Formula; Space group; Method; Result
SbHF6; C2/m; r2SCAN+rVV10; "shortest H–F bond length 1.14 Å; shortest Sb–F bond length 1.86 Å"
CrCs2Te3O12; R-3m; DFT-r2SCAN; "shortest Te–O bond length 1.88 Å; shortest Cr–O bond length 1.91 Å; shortest Cs–O bond length 3.09 Å"
Pt3Pu2Si5; Ibam; DFT-r2SCAN; "shortest Pt–Si bond length 2.40 Å; shortest Pu–Si bond length 3.00 Å"
BiEuO2F; P21/m; DFT-r2SCAN; "shortest Bi–O bond length 2.12 Å; shortest Eu–O bond length 2.39 Å; shortest Eu–F bond length 2.46 Å"
Ir5La2Si4; Fmmm; DFT-r2SCAN; "shortest Ir–Si bond length 2.38 Å; shortest La–Si bond length 3.24 Å"
Ti3Pd2Pt3; Immm; DFT-r2SCAN; "shortest Ti–Pd bond length 2.61 Å; shortest Ti–Pt bond length 2.63 Å"
NaTbSe2; R-3m; r2SCAN+rVV10; "shortest Tb–Se bond length 2.87 Å; shortest Na–Se bond length 3.00 Å"
CeNCl; P4/nmm; DFT-r2SCAN; "shortest Ce–N bond length 2.28 Å; shortest Ce–Cl bond length 3.14 Å"
ZnAgCsSe2; Cmme; r2SCAN+rVV10; "shortest Ag–Se bond length 2.48 Å; shortest Zn–Se bond length 2.49 Å; shortest Cs–Se bond length 3.69 Å"
KMnNpO6; P312; r2SCAN+U; "shortest Mn–O bond length 1.90 Å; shortest Np–O bond length 2.01 Å; shortest K–O bond length 2.74 Å"
Pu2YK3S6; C2/m; r2SCAN+rVV10; "shortest Y–S bond length 2.77 Å; shortest Pu–S bond length 2.81 Å; shortest K–S bond length 3.17 Å"
GaPO4 (gallium orthophosphate); Cc; DFT-r2SCAN; "shortest P–O bond length 1.53 Å; shortest Ga–O bond length 1.82 Å"
Zr12RhIn3; P4/mmm; DFT-r2SCAN; "shortest Zr–Rh bond length 2.96 Å; Zr–Zr nearest-neighbor distance 2.96 Å; shortest Zr–In bond length 3.15 Å"
Sn2Au4K; I-4c2; DFT-r2SCAN; "Au–Au nearest-neighbor distance 2.74 Å; shortest Au–Sn bond length 2.75 Å; shortest K–Au bond length 3.37 Å"
Ga2AuPd8; C2/m; DFT-r2SCAN; "shortest Pd–Ga bond length 2.51 Å; shortest Pd–Au bond length 2.67 Å"
Pt8Ir; I4/mmm; DFT-r2SCAN; "Pt–Pt nearest-neighbor distance 2.75 Å; shortest Ir–Pt bond length 2.76 Å"
InMgYSr; F-43m; DFT-r2SCAN; "shortest Sr–Mg bond length 3.39 Å; shortest Y–In bond length 3.39 Å"
Mg4In3Bi4; Immm; r2SCAN+rVV10; "shortest Mg–Bi bond length 2.97 Å; shortest In–Bi bond length 3.14 Å; shortest Mg–In bond length 3.31 Å"
Rb3Na2AuP2; P63/mmc; r2SCAN+rVV10; "shortest Au–P bond length 2.38 Å; shortest Rb–Au bond length 3.12 Å; shortest Na–P bond length 3.15 Å; shortest Rb–P bond length 3.45 Å"
LaScCu2Si2; P-3m1; DFT-r2SCAN; "shortest Cu–Si bond length 2.41 Å; shortest Sc–Cu bond length 2.76 Å; shortest La–Si bond length 3.19 Å"
In2F3; P-1; DFT-r2SCAN; shortest In–F bond length 2.08 Å
Ir5MoNb4; P4/mmm; DFT-r2SCAN; "shortest Mo–Ir bond length 2.73 Å; shortest Nb–Ir bond length 2.79 Å"
Tl5Te2Br; I4/mcm; r2SCAN+rVV10; "shortest Tl–Te bond length 3.20 Å; shortest Tl–Br bond length 3.23 Å"
Rh3SeI7; P3m1; r2SCAN+rVV10; "shortest Rh–Se bond length 2.48 Å; shortest Rh–I bond length 2.66 Å"
RuMg2LaSr; P4/mmm; DFT-r2SCAN; "shortest La–Ru bond length 2.54 Å; shortest Mg–Ru bond length 2.69 Å; shortest Sr–Mg bond length 3.70 Å"
Rb2EuC2O6; R-3m; DFT-r2SCAN; "shortest C–O bond length 1.29 Å; shortest Eu–O bond length 2.47 Å; shortest Rb–O bond length 2.95 Å"
ThNa2TeO6; R-3; DFT-r2SCAN; "shortest Te–O bond length 1.93 Å; shortest Th–O bond length 2.29 Å; shortest Na–O bond length 2.39 Å"
BiAsS3; Pnma; r2SCAN+rVV10; "shortest As–S bond length 2.27 Å; shortest Bi–S bond length 2.80 Å"
BiTl5S4; C2/m; r2SCAN+rVV10; "shortest Bi–S bond length 2.82 Å; shortest Tl–S bond length 2.82 Å"
C14H14AgClN4O4; P-1; r2SCAN+rVV10; "shortest C–H bond length 1.08 Å; shortest C–N bond length 1.33 Å; C–C nearest-neighbor distance 1.36 Å; shortest O–Cl bond length 1.45 Å; shortest Ag–N bond length 2.10 Å"
ordered SrGe0.5Si0.5; Amm2; DFT-r2SCAN; "shortest Ge–Si bond length 2.56 Å; shortest Sr–Ge bond length 3.27 Å; shortest Sr–Si bond length 3.27 Å"
C6H22CuN4O8; P-1; r2SCAN+rVV10; "shortest H–O bond length 0.98 Å; shortest N–H bond length 1.02 Å; shortest H–C bond length 1.09 Å; shortest C–O bond length 1.25 Å; shortest N–Cu bond length 2.01 Å"